compound & symmetry & system & theory & remark & result \\
\hline
one Ir atom on free-standing pristine monolayer WSe$_2$ in the 1H phase, under 2% biaxial tension & - & - & RPBE on r2SCAN+rVV10 geometries & the same calculation in r2SCAN+rVV10 missed its lab check & depth of the deepest binding site below the free-atom energy (positive if bound) 2.18 eV \\
TMS-capped α-cristobalite SiO$_2$(101) (2.4 OTMS/nm², 2.4 OH/nm²) & - & etch step (*O)Si(CH3)3 + H2O(g) → (*O)Si(CH3)2(OH) + CH4(g) (H2O replacing CH3), 1.63 nm² cell & r2SCAN+rVV10 & - & bond length of the newly formed Si–O bond in the product state 1.65 Å \\
amorphous InGaZnO4 of low density (5.53 g/cm³) & - & O atom (bonded to 1 In, 1 Ga and 1 Zn; 3.86 Å from the defect) at interstitial H (charge -1; as a hydroxyl; nearest metals Zn at 2.3 Å, Zn at 2.4 Å, Ga at 3.0 Å, In at 3.0 Å and Zn at 3.0 Å) & LAK on r2SCAN geometries & such values missed their lab check; a learned potential made the glass; metals trap two of the electrons, and in HSE06 such forms are almost never as stable as charge +1; includes a lasting rearrangement of the glass & ¹⁷O C_Q 5.31 MHz \\
Mo(CH2CHCH2)Cp(CO)2 adsorbed on Mo(110) precovered with 1.7 CH2CHCH2 per nm² & - & 1.75 nm² cell & r2SCAN+rVV10//rev-vdW-DF2 & the same calculation in rev-vdW-DF2 missed its lab check on clean surfaces; an adsorbed state may be short-lived; it may split as it lands & adsorption energy penalty vs. the clean surface (positive = weaker binding) 0.44 eV \\
(110) MgF$_2$ & - & reaction Mg* + F* + H2(g) → MgH* + HF(g) at a top Mg atom (originally bonded to 5 F), 1.58 nm² cell & HSE06-D3(BJ)//r2SCAN+rVV10 & not checked against measurements; a state may be metastable & ΔE$_{rxn}$ for the ligand-uptake step 2.34 eV \\
4H-SiC & P63mc & B on C's site next to B on Si's site, 4H polytype, charge -1, spin 1/2, on the hexagonal site of Si and the quasi-cubic site of C, about Cs symmetry, nucleus: Si with 4 C at 1.89 to 1.92 Å, 3.05 Å from the atom with the most spin & HSE & - & ∫(ρ↑ − ρ↓) dV over the atom's Voronoi cell 0.009 electrons; s contribution to the site's PAW-sphere spin magnetisation 0.001 electrons; p-orbital spin population in the atom's PAW sphere 0.007 electrons; d-projected spin magnetization within the atom's PAW sphere 0.001 electrons \\
polar orthorhombic (Pca21) Hf0.25Zr0.75O2 with Sc on 6.25% of the cation sites and compensating vacancies on 1.56% of the O sites & - & stress-free, one quasi-random Zr23Hf7Sc2O63 cell, single domain, axis 1 the long one and 3 along the polarization as counted from fluorite & r2SCAN+rVV10 & not checked against measurements & elastic stiffness constant C$_{11}$ 371 GPa; elastic stiffness constant C$_{22}$ 386 GPa; elastic stiffness constant C$_{33}$ 384 GPa; elastic stiffness constant C$_{23}$ 128 GPa; elastic stiffness constant C$_{13}$ 114 GPa; elastic stiffness constant C$_{12}$ 148 GPa \\
bare (111) face of copper & - & reaction Ru(dmbd)(CO)3 → Ru(dmbd)(CO)2* + CO* (Ru(dmbd)(CO)3 = tricarbonyl(2,3-dimethylbutadiene)ruthenium) at a full inhibitor layer of acetic acid (bound by AcOH → C2H3O2* + ½ H2; 6.7 per nm²), less one molecule per cell,, 1.48 nm² cell, gas at 10 Pa & transition-state theory on rev-vdW-DF2//r2SCAN+rVV10 & not checked against measurements; a higher saddle may lie on the way; a product has no bond to the surface, and might desorb; a surface atom is drawn up, over an unknown barrier; an unconfirmed saddle; the product can fall back, so it assumes a further step that takes 1 s; with estimated vibrations & base-10 logarithm of the per-site net rate in s⁻¹ at 150 °C, assuming no competing reactions -27.6; base-10 logarithm of the per-site net rate in s⁻¹ at 250 °C, assuming no competing reactions -25.0; base-10 logarithm of the per-site net rate in s⁻¹ at 350 °C, assuming no competing reactions -23.6 \\